Simulation summary

Formula	Space group	Functional	Result
PdPtSe2	P-4m2	r²SCAN	absorption cross section per unit volume of a small sphere in water from 400 to 700 nm 11 μm²/μm³; absorption cross section per unit volume of a small sphere in water from 700 to 1350 nm 1.7 μm²/μm³
barium bismuth ruthenium oxide Ba3Bi2RuO9	No. 2	r²SCAN	E(VB) − E(VB−1) in the spin channel of the valence-band maximum 0.29 eV